1. AlB2-type Ga₂Ba: r2SCAN u_rms,∥c(Ba, 298 K) 0.110 Å, Ba RMS displacement ⊥ c at 298 K 0.114 Å, u_rms,∥c(Ga, 298 K) 0.127 Å, Ga RMS displacement ⊥ c at 298 K 0.097 Å
2. V₂SnCaO₈ in C2/m, no. 12: r2SCAN (remark: without LO-TO splitting) maximum zone-center phonon frequency (no LO-TO splitting) 982 cm-1
3. CuSO4 in Pnma, at 300 K: r2SCAN lattice thermal conductivity along the a axis 2.9 W m⁻¹ K⁻¹, lattice contribution to the b-axis thermal conductivity 2.5 W m⁻¹ K⁻¹, lattice thermal conductivity along the c axis 2.1 W m⁻¹ K⁻¹
4. NbCsN₂ in Fd3̄m, no. 227: r2SCAN first-neighbor distance r(Nb–N) 1.93 Å, first-neighbor distance r(Cs–N) 3.69 Å
5. orthorhombic BaF₂ in Pnma, no. 62: r2SCAN mean force-constant self-term for Ba 119 N/m, mean force-constant self-term for F 56 N/m
6. PtMg₂Si in P6₃/mmc, no. 194, conduction electrons: r2SCAN+SOC (remark: The undoped crystal's own electrons and holes change the coefficient by 10 μV/K or more up to 10²¹ per cm³ at 300 K, up to 10²¹ at 600 K and up to 10²¹ at 900 K, and the second set's often at heavier doping and lower temperature too. Those values, of which some even have their sign reversed, hang on the overlap, and on giving electrons and holes the same relaxation time. HSE06 gives these bands no gap) 600 K Seebeck coefficient when doped to 1e+18 carriers per cubic centimeter 2 μV/K, 600 K Seebeck coefficient when doped to 1e+19 carriers per cubic centimeter 2 μV/K, 600 K Seebeck coefficient when doped to 1e+20 carriers per cubic centimeter 2 μV/K, 600 K Seebeck coefficient when doped to 1e+21 carriers per cubic centimeter 0 μV/K
7. RuMg₂Ag₃O₆ in C2/m, no. 12: r2SCAN (remark: has imaginary modes; without LO-TO splitting) maximum zone-center phonon frequency (no LO-TO splitting) 609 cm-1
8. In₂BaAs₂ in P2/m, no. 10, conduction electrons: r2SCAN+SOC (remark: The undoped crystal's own electrons and holes change the coefficient by 10 μV/K or more up to 10¹⁸ per cm³ at 900 K, and the second set's often at heavier doping and lower temperature too. Those values hang on the gap, and on giving electrons and holes the same relaxation time. r2SCAN usually makes a gap too narrow. HSE06 gives these bands a gap of 0.67 eV) largest ratio of power factor to scattering time at 300 K with a thermopower of at least 100 μV/K in magnitude 1.6 ×10¹⁰ W/(m K² s), largest ratio of power factor to scattering time at 600 K with a thermopower of at least 100 μV/K in magnitude 5.6 ×10¹⁰ W/(m K² s)
9. Bi₂Sr₄O in P2₁/m, no. 11, hole carriers: r2SCAN+SOC (remark: The undoped crystal's own electrons and holes change the coefficient by 10 μV/K or more up to 10¹⁹ per cm³ at 600 K and up to 10²⁰ at 900 K, and the second set's often at heavier doping and lower temperature too. Those values, of which some even have their sign reversed, hang on the gap, and on giving electrons and holes the same relaxation time. r2SCAN usually makes a gap too narrow. HSE06 gives these bands a gap of 0.14 eV) 900 K Seebeck coefficient when doped to 1e+18 carriers per cubic centimeter -88 μV/K, 900 K Seebeck coefficient when doped to 1e+19 carriers per cubic centimeter 58 μV/K, 900 K Seebeck coefficient when doped to 1e+20 carriers per cubic centimeter 194 μV/K, 900 K Seebeck coefficient when doped to 1e+21 carriers per cubic centimeter 65 μV/K
10. HfV2F8 in C2/m, at 300 K: r2SCAN+U 50% quantile of the κ_L-weighted phonon frequency distribution 52 cm-1, 90% quantile of the κ_L-weighted phonon frequency distribution 179 cm-1
11. Sm₄O₄Se₃ in Amm2, no. 38: r2SCAN wavenumber ν̃ of the most intense IR line 347 cm-1, highest infrared intensity among the vibrational modes 2266 km/mol, IR intensity summed over all modes 7889 km/mol, maximum polar-mode LO frequency ω_LO 533 cm-1
12. Hg2ZnTe3 in Cc, holes: r2SCAN+SOC (remark: The undoped crystal's own electrons and holes change the coefficient by 10 μV/K or more up to 10¹⁹ per cm³ at 300 K, up to 10¹⁹ at 600 K and up to 10²⁰ at 900 K, and the second set's often at heavier doping and lower temperature too. Those values, of which some even have their sign reversed, hang on the gap, and on giving electrons and holes the same relaxation time. r2SCAN usually makes a gap too narrow. HSE06 gives these bands a gap of 0.38 eV) 600 K Seebeck coefficient when doped to 1e+18 carriers per cubic centimeter -45 μV/K, 600 K Seebeck coefficient when doped to 1e+19 carriers per cubic centimeter 154 μV/K, 600 K Seebeck coefficient when doped to 1e+20 carriers per cubic centimeter 156 μV/K, 600 K Seebeck coefficient when doped to 1e+21 carriers per cubic centimeter 54 μV/K
13. Na₂S₂O₇ in P1̄, no. 2, conduction electrons: HSE06+SOC 600 K Seebeck coefficient when doped to 1e+18 carriers per cubic centimeter -507 μV/K, 600 K Seebeck coefficient when doped to 1e+19 carriers per cubic centimeter -311 μV/K, 600 K Seebeck coefficient when doped to 1e+20 carriers per cubic centimeter -134 μV/K
14. GaSnO₄B in Pnma, no. 62, hole carriers: r2SCAN+SOC 600 K Seebeck coefficient when doped to 1e+18 carriers per cubic centimeter 669 μV/K, 600 K Seebeck coefficient when doped to 1e+19 carriers per cubic centimeter 471 μV/K, 600 K Seebeck coefficient when doped to 1e+20 carriers per cubic centimeter 276 μV/K, 600 K Seebeck coefficient when doped to 1e+21 carriers per cubic centimeter 104 μV/K
15. PtCs₂H₄ in P4₂/mnm, no. 136, hole carriers: HSE06+SOC (remark: The holes are so heavy that they may hop rather than move in bands, which the calculation assumes) 300 K Seebeck coefficient when doped to 1e+18 carriers per cubic centimeter 782 μV/K, 300 K Seebeck coefficient when doped to 1e+19 carriers per cubic centimeter 583 μV/K, 300 K Seebeck coefficient when doped to 1e+20 carriers per cubic centimeter 385 μV/K, 300 K Seebeck coefficient when doped to 1e+21 carriers per cubic centimeter 189 μV/K
16. Rb₂TiI₆O₁₈ in R3̄, no. 148, at a temperature of 600 K: r2SCAN lattice thermal conductivity along the a axis 0.91 W m⁻¹ K⁻¹, lattice contribution to the b-axis thermal conductivity 0.91 W m⁻¹ K⁻¹, lattice thermal conductivity along the c axis 0.92 W m⁻¹ K⁻¹